one Sb atom on free-standing monolayer 1H-WSe2 with O in place of one Se of the upper face, where it lands from below
functional: r²SCAN+rVV10
remark: this method missed its lab check
h above the central plane of the sheet: -4.85 Å

single Ni atom on freestanding monolayer 1H-WS$_2$ with an O_S substitutional defect in the upper face, initial adsorption site, atom arriving from below
functional: r²SCAN+rVV10
remark: this method missed its lab check
h above the central plane of the sheet: -2.52 Å

Sn adatom on a free-standing 1H-MoSe$_2$ monolayer containing a single top-layer Se vacancy, at the site where it settles coming from above
functional: r²SCAN+rVV10
remark: this method missed its lab check
h above the central plane of the sheet: 2.30 Å

In adatom on a free-standing 1H-WSe$_2$ monolayer containing a single top-layer Se vacancy, at the first-order saddle point of the penetration path
functional: r²SCAN+rVV10
h above the central plane of the sheet: -1.48 Å
q$_{Bader}$(In): 0.59 e
local magnetic moment on the In atom from Hirshfeld partitioning: 0.04 μ_B
total spin magnetic moment: 1 μ_B
distance of closest approach between In and Se atoms: 2.36 Å
distance of closest approach between In and W atoms: 2.52 Å

single Li atom on freestanding 1T-PtSe$_2$ monolayer with one Se vacancy in the top Se layer, initial adsorption site, atom arriving from below
functional: r²SCAN+rVV10
remark: this method missed its lab check
h above the central plane of the sheet: -2.59 Å

single Cr atom on freestanding 1T-ZrS$_2$ monolayer with one S vacancy in the top S layer, initial adsorption site, atom arriving from below
functional: r²SCAN+rVV10
remark: this method missed its lab check
h above the central plane of the sheet: -2.06 Å

one Fe atom on free-standing monolayer 1H-TaS2 with one S vacancy in the upper face, where it lands from above
functional: rev-vdW-DF2
remark: the same calculation in r2SCAN+rVV10 missed its lab check
h above the central plane of the sheet: 1.79 Å

Mn adatom on free-standing h-BN monolayer with one 90°-rotated bond (Stone-Wales defect), initial adsorption site, atom arriving from below
functional: r²SCAN+rVV10
remark: this method missed its lab check; the atom heals the defect
h above the central plane of the sheet: -3.45 Å

Mn adatom on a free-standing 1H-MoTe$_2$ monolayer containing a single top-layer Te vacancy, initial adsorption site, atom arriving from below
functional: r²SCAN+rVV10
remark: this method missed its lab check
h above the central plane of the sheet: -1.67 Å

Ir adatom on free-standing 1T-phase PtSe$_2$ monolayer with a single Pt monovacancy, initial adsorption site, atom arriving from below
functional: r²SCAN+rVV10
remark: this method missed its lab check
h above the central plane of the sheet: 0.18 Å

single Pd atom on freestanding monolayer 1H-TaS$_2$ with an O_S substitutional defect in the upper face, at the first-order saddle point of the penetration path
functional: rev-vdW-DF2
h above the central plane of the sheet: 0.43 Å
q$_{Bader}$(Pd): -0.19 e
local magnetic moment on the Pd atom from Hirshfeld partitioning: 0.00 μ_B
total spin magnetic moment: 0 μ_B
distance of closest approach between Pd and S atoms: 2.33 Å
distance of closest approach between Pd and Ta atoms: 2.60 Å

single Ni atom on freestanding 1T-PtSe$_2$ monolayer with one Se vacancy in the top Se layer, at the first-order saddle point of the penetration path
functional: r²SCAN+rVV10
h above the central plane of the sheet: 0.30 Å
q$_{Bader}$(Ni): 0.36 e
local magnetic moment on the Ni atom from Hirshfeld partitioning: 0.28 μ_B
total spin magnetic moment: 0 μ_B
distance of closest approach between Ni and Pt atoms: 2.31 Å
sheet distortion energy (E$_{dist}$): 0.53 eV

one Mg atom on free-standing monolayer InSe with one Se vacancy in the upper face, at its deepest site
functional: r²SCAN+rVV10
remark: a lower state that displaces an atom of the sheet isn't counted
h above the central plane of the sheet: -3.22 Å
q$_{Bader}$(Mg): 1.63 e
local magnetic moment on the Mg atom from Hirshfeld partitioning: 0.00 μ_B
total spin magnetic moment: 0 μ_B
distance of closest approach between Mg and Se atoms: 2.45 Å

Rh single atom on suspended monolayer h-BN with a single V_N defect, initial adsorption site, atom arriving from below
functional: r²SCAN+rVV10
remark: this method missed its lab check
h above the central plane of the sheet: -1.45 Å

Ti adatom on free-standing h-BN monolayer with one 90°-rotated bond (Stone-Wales defect), at the site where it settles coming from above
functional: r²SCAN+rVV10
remark: this method missed its lab check; the atom heals the defect
h above the central plane of the sheet: 1.70 Å

Ga adatom on a free-standing 1H-TaS$_2$ monolayer containing a single top-layer S vacancy, at the site where it settles coming from above
functional: rev-vdW-DF2
remark: the same calculation in r2SCAN+rVV10 missed its lab check
h above the central plane of the sheet: 3.28 Å

one Pd atom on free-standing monolayer 1T-SnS2 with one S vacancy in the upper face, where it lands from below
functional: r²SCAN+rVV10
remark: this method missed its lab check
h above the central plane of the sheet: -1.94 Å

single Cu atom on freestanding monolayer 1H-MoTe$_2$ with an O_Te substitutional defect in the upper face, at the site where it settles coming from above
functional: r²SCAN+rVV10
remark: this method missed its lab check
h above the central plane of the sheet: 2.57 Å

Ag adatom on a free-standing 1H-MoSe$_2$ monolayer containing a single top-layer Se vacancy, initial adsorption site, atom arriving from below
functional: r²SCAN+rVV10
remark: this method missed its lab check
h above the central plane of the sheet: -3.57 Å

Mg single atom + V_S(top) in free-standing GaS monolayer, initial adsorption site, atom arriving from below
functional: r²SCAN+rVV10
remark: this method missed its lab check
h above the central plane of the sheet: -4.05 Å

one Ag atom on free-standing monolayer 1H-WS2 with one S vacancy in the upper face, where it lands from above
functional: r²SCAN+rVV10
remark: this method missed its lab check
h above the central plane of the sheet: 2.12 Å

one Ru atom on free-standing monolayer 1T-HfSe2 with one Se vacancy in the upper face, at the transition state for passing through
functional: r²SCAN+rVV10
h above the central plane of the sheet: 0.07 Å
q$_{Bader}$(Ru): -0.56 e
local magnetic moment on the Ru atom from Hirshfeld partitioning: 0.00 μ_B
total spin magnetic moment: 0 μ_B
distance of closest approach between Ru and Hf atoms: 2.49 Å
distance of closest approach between Ru and Se atoms: 2.59 Å

single Li atom on freestanding monolayer 1H-TaS$_2$ with an O_S substitutional defect in the upper face, at the first-order saddle point of the penetration path
functional: rev-vdW-DF2
h above the central plane of the sheet: -0.42 Å
q$_{Bader}$(Li): 0.83 e
local magnetic moment on the Li atom from Hirshfeld partitioning: 0.00 μ_B
total spin magnetic moment: 0 μ_B
distance of closest approach between Li and O atoms: 1.89 Å
distance of closest approach between Li and S atoms: 2.18 Å

Y/1H-MoS$_2$ free-standing monolayer with two adjacent top-face S monovacancies (one Y atom), initial adsorption site, atom arriving from below
functional: r²SCAN+rVV10
remark: this method missed its lab check
h above the central plane of the sheet: -3.00 Å

Al/1H-WS$_2$ free-standing monolayer with two adjacent top-face S monovacancies (one Al atom), initial adsorption site, atom arriving from below
functional: r²SCAN+rVV10
remark: this method missed its lab check
h above the central plane of the sheet: -3.34 Å

one Al atom on free-standing monolayer 1H-MoSe2 with one Se vacancy in the upper face, where it lands from above
functional: r²SCAN+rVV10
remark: this method missed its lab check
h above the central plane of the sheet: 1.97 Å

single Co atom on freestanding 1T-TiS$_2$ monolayer with one S vacancy in the top S layer, at the preferred binding site
functional: r²SCAN+rVV10
h above the central plane of the sheet: -1.38 Å
q$_{Bader}$(Co): 0.08 e
distance of closest approach between Co and S atoms: 2.08 Å
distance of closest approach between Co and Ti atoms: 2.54 Å

single Co atom on freestanding monolayer 1H-MoSe$_2$ with an O_Se substitutional defect in the upper face, at the first-order saddle point of the penetration path
functional: r²SCAN+rVV10
h above the central plane of the sheet: 0.03 Å
q$_{Bader}$(Co): 0.26 e
local magnetic moment on the Co atom from Hirshfeld partitioning: 0.92 μ_B
total spin magnetic moment: 1 μ_B
distance of closest approach between Co and Mo atoms: 2.21 Å
distance of closest approach between Co and Se atoms: 2.43 Å

one Ru atom on free-standing single-layer trigonal-prismatic (1H) MoS$_2$ with one top-face S vacancy, at 4% biaxial tensile strain, at the site where it settles coming from above
functional: r²SCAN+rVV10
remark: this method missed its lab check
h above the central plane of the sheet: 1.77 Å

one Ar atom on free-standing monolayer 1H-MoS2 with two neighbouring S vacancies in the upper face, in its physisorption well on the upper side
functional: r²SCAN+rVV10
height above the sheet's mid-plane: 4.07 Å
in-plane distance from the defect centre: 1.64 Å
q$_{Bader}$(Ar): -0.01 e
d$_{min}$(guest Ar–sheet S): 3.85 Å
d$_{min}$(guest Ar–sheet Mo): 4.39 Å
largest atomic shift in the 2D host lattice: 0.00 Å

one Li atom on suspended single-layer 1H-MoS$_2$ with a vacancy cluster of one Mo plus three nearest-neighbour S atoms, cut from the top face, at the site where it settles coming from above
functional: r²SCAN+rVV10
remark: this method missed its lab check
h above the central plane of the sheet: 2.82 Å

Ru adatom on a free-standing 1H-MoSe$_2$ monolayer containing a single top-layer Se vacancy, initial adsorption site, atom arriving from below
functional: r²SCAN+rVV10
remark: this method missed its lab check
h above the central plane of the sheet: -2.75 Å